Simulation summary

OH-terminated SiO2(101) (α-cristobalite, single silanols, 4.9 OH nm⁻²), etch step (*O)SiF2(CH3) + HF(g) + H2O(g) → *OH + H2O(g) + SiF3(CH3)(g) (HF breaking the last Si-O back bond, with H2O as the proton's relay), 1.63 nm² surface cell by transition-state theory on rev-vdW-DF2//r2SCAN+rVV10 (remark: r2SCAN+rVV10 missed its lab check on barriers; the products lie above the transition state) -> log10 of the rate constant of crossing the barrier in s⁻¹ (from the adsorbed state, 25 °C) -4.0, log10 of the rate constant of crossing the barrier in s⁻¹ (from the adsorbed state, 250 °C) 3.0, log10 of the rate constant of crossing the barrier in s⁻¹ (from the adsorbed state, 600 °C) 6.7